Calculated properties

Q: What does r²SCAN+rVV10 give for a surface In atom (bonded to 3 P, and to Cl of the adsorbate; 0.3 Å below the adsorbate-free surface's top heavy atom) beside the adsorbed product of the step HfCl4 → HfCl3* + Cl* on pristine InP(110) (θ = 0.68 nm⁻²) (remark: the product may have lower forms)?
A: The minimum In–P bond length is 2.52 Å, the largest bond length d(In–P) is 2.68 Å and the r(In_surf–Cl_ads) is 2.38 Å.